First-principles data

According to r²SCAN, an O atom (bonded to 1 In and 2 Ga; 3.07 Å from the defect) at an O vacancy (charge +2; the missing O was bonded to 3 In and 1 Ga; nearest metals In at 2.1 Å, Ga at 2.3 Å, In at 2.5 Å, In at 3.0 Å and Ga at 3.3 Å) in amorphous InGaZnO4 (remark: not checked against measurements; a learned potential made the glass; includes a lasting rearrangement of the glass; without the cell's charged background, about 0.2 eV higher per unit of positive charge; with the core hole its sign may differ) has an initial-state O 1s core-level binding energy shift relative to the O average in the defect-free film of 0.15 eV and an O 1s BE shift (initial state only, same atom, defective minus pristine) of 0.46 eV.